Formula & Case & Theory & Remark & Result \\
\hline
reaction Al(N(CH3)2)2(Me-amd)* → Al(N(CH3)2)2* + Me-amd* on Al-terminated θ-CuAl2(001) & Me-amd: N,N'-dimethylacetamidinate & harmonic transition-state theory on optB88-vdW//rev-vdW-DF2 & the same calculation in rev-vdW-DF2 missed its lab check on barriers & base-10 logarithm of the forward reaction rate constant in s⁻¹ at 200 °C 7.2; base-10 logarithm of the forward reaction rate constant in s⁻¹ at 300 °C 8.6; base-10 logarithm of the forward reaction rate constant in s⁻¹ at 400 °C 9.6; base-10 logarithm of the per-site reverse rate constant in s⁻¹ at 300 °C and unit coverages 4.3; base-10 logarithm of the reactive sticking coefficient at 300 °C 0.0 \\
decomposition of adsorbed cyclo[C(CH2CH3)(SiCl)CHCHCHCH] to surface-bound ethylcyclopentadienyl and SiCl on the ruthenium/silicon-terminated (110) face of CsCl-structured RuSi & - & harmonic transition-state theory on rev-vdW-DF2 & this method missed its lab check on barriers & base-10 logarithm of the forward reaction rate constant in s⁻¹ at 200 °C 6.6; base-10 logarithm of the forward reaction rate constant in s⁻¹ at 300 °C 7.8; base-10 logarithm of the forward reaction rate constant in s⁻¹ at 400 °C 8.7; base-10 logarithm of the per-site reverse rate constant in s⁻¹ at 300 °C and unit coverages 7.9 \\
breakdown of CCHCHCHCCCH2CO already adsorbed on rhodium (211) into CH2CCCHCHCHC* and CO* & - & harmonic transition-state theory on r²SCAN+rVV10//rev-vdW-DF2 & the same calculation in rev-vdW-DF2 missed its lab check on barriers; the slab's lower magnetic state isn't used & base-10 logarithm of the forward reaction rate constant in s⁻¹ at 200 °C 9.3; base-10 logarithm of the forward reaction rate constant in s⁻¹ at 300 °C 10.0; base-10 logarithm of the forward reaction rate constant in s⁻¹ at 400 °C 10.5; base-10 logarithm of the per-site reverse rate constant in s⁻¹ at 300 °C and unit coverages 0.6 \\
the reaction Ni(tmeda)Cl2* + AlI3* → Ni(tmeda)Cl* + AlClI3* on Al/Ni-terminated NiAl(110) & tmeda: tetramethylethylenediamine & harmonic transition-state theory on RPBE//rev-vdW-DF2 & the saddle is mainly another motion than the bond's breaking; further bonds break past the saddle & log10 of the forward rate coefficient in s⁻¹ per surface site at 200 °C, for unit coverages of the reactants 8.3; log10 of the forward rate coefficient in s⁻¹ per surface site at 300 °C, for unit coverages of the reactants 9.0; log10 of the forward rate coefficient in s⁻¹ per surface site at 400 °C, for unit coverages of the reactants 9.5 \\
the reaction SiFCH3* → CH3* + SiF* on Si-terminated C54-TiSi2(111) & - & harmonic transition-state theory on optB88-vdW//rev-vdW-DF2 & the same calculation in rev-vdW-DF2 missed its lab check on barriers; the surface itself rearranges & base-10 logarithm of the forward reaction rate constant in s⁻¹ at 200 °C -3.2; base-10 logarithm of the forward reaction rate constant in s⁻¹ at 300 °C -0.5; base-10 logarithm of the forward reaction rate constant in s⁻¹ at 400 °C 1.4; base-10 logarithm of the per-site reverse rate constant in s⁻¹ at 300 °C and unit coverages 5.3 \\
the reaction CH2CH* → CH2C* + H* on Si-terminated tetragonal MoSi2(112) & - & harmonic transition-state theory on optB88-vdW//rev-vdW-DF2 & the same calculation in rev-vdW-DF2 missed its lab check on barriers; the surface itself rearranges & base-10 logarithm of the forward reaction rate constant in s⁻¹ at 200 °C 1.1; base-10 logarithm of the forward reaction rate constant in s⁻¹ at 300 °C 3.0; base-10 logarithm of the forward reaction rate constant in s⁻¹ at 400 °C 4.3; base-10 logarithm of the per-site reverse rate constant in s⁻¹ at 300 °C and unit coverages 2.0 \\
the reaction CH3C(CH2)(CH3)N* → CH3C(CH3)N* + CH2* on Si-terminated TaSi2(10-12) & - & harmonic transition-state theory on RPBE//rev-vdW-DF2 & the barrier may be far too high, as the path may not begin at the reactant's lowest pose & base-10 logarithm of the forward reaction rate constant in s⁻¹ at 200 °C 1.3; base-10 logarithm of the forward reaction rate constant in s⁻¹ at 300 °C 3.5; base-10 logarithm of the forward reaction rate constant in s⁻¹ at 400 °C 5.0 \\
reaction Al(iPr-amd)(C2H5)2* → Al(iPr-amd)(C2H5)* + C2H5* on Al/Co-terminated CoAl(110) & iPr-amd: N,N'-diisopropylacetamidinate & harmonic transition-state theory on r²SCAN+rVV10//rev-vdW-DF2 & the same calculation in rev-vdW-DF2 missed its lab check on barriers; the saddle has no imaginary mode on a rigid slab; the slab's lower magnetic state isn't used & base-10 logarithm of the forward reaction rate constant in s⁻¹ at 200 °C 9.9; base-10 logarithm of the forward reaction rate constant in s⁻¹ at 300 °C 10.1; base-10 logarithm of the forward reaction rate constant in s⁻¹ at 400 °C 10.3; base-10 logarithm of the per-site reverse rate constant in s⁻¹ at 300 °C and unit coverages 1.2; base-10 logarithm of the reactive sticking coefficient at 300 °C 0.0 \\
reaction SiF* + H* → HF* + Si* on Ni/Si-terminated NiSi(010) (axes b < a < c) & - & harmonic transition-state theory on rev-vdW-DF2 & this method missed its lab check on barriers & log10 of the forward rate coefficient in s⁻¹ per surface site at 200 °C, for unit coverages of the reactants -10.1; log10 of the forward rate coefficient in s⁻¹ per surface site at 300 °C, for unit coverages of the reactants -6.0; log10 of the forward rate coefficient in s⁻¹ per surface site at 400 °C, for unit coverages of the reactants -3.2; base-10 logarithm of the per-site reverse rate constant in s⁻¹ at 300 °C and unit coverages 8.8 \\
(CH3)3CNH2* → CH3C(CH2)(CH3)NH2* + H* on Mo(110) & - & harmonic transition-state theory on RPBE//rev-vdW-DF2 & - & base-10 logarithm of the forward reaction rate constant in s⁻¹ at 200 °C 4.5; base-10 logarithm of the forward reaction rate constant in s⁻¹ at 300 °C 5.8; base-10 logarithm of the forward reaction rate constant in s⁻¹ at 400 °C 6.8; base-10 logarithm of the per-site reverse rate constant in s⁻¹ at 300 °C and unit coverages 3.5; base-10 logarithm of the reactive sticking coefficient at 300 °C -8.4 \\
the reaction CH3CH2CH3* → CH3CH2CH2* + H* on Si-terminated CoSi2(111) & - & harmonic transition-state theory on r²SCAN+rVV10//rev-vdW-DF2 & the same calculation in rev-vdW-DF2 missed its lab check on barriers & base-10 logarithm of the forward reaction rate constant in s⁻¹ at 200 °C 1.4; base-10 logarithm of the forward reaction rate constant in s⁻¹ at 300 °C 3.2; base-10 logarithm of the forward reaction rate constant in s⁻¹ at 400 °C 4.5; base-10 logarithm of the per-site reverse rate constant in s⁻¹ at 300 °C and unit coverages 0.6; base-10 logarithm of the reactive sticking coefficient at 300 °C -9.5 \\
the reaction RuO(Cp)* → RuO* + (Cp)* on Ru(10-15) & - & harmonic transition-state theory on r²SCAN+rVV10//rev-vdW-DF2 & the same calculation in rev-vdW-DF2 missed its lab check on barriers; the barrier may be too low, as DFT didn't follow the whole path & base-10 logarithm of the forward reaction rate constant in s⁻¹ at 200 °C 9.7; base-10 logarithm of the forward reaction rate constant in s⁻¹ at 300 °C 10.3; base-10 logarithm of the forward reaction rate constant in s⁻¹ at 400 °C 10.7; base-10 logarithm of the per-site reverse rate constant in s⁻¹ at 300 °C and unit coverages 6.3 \\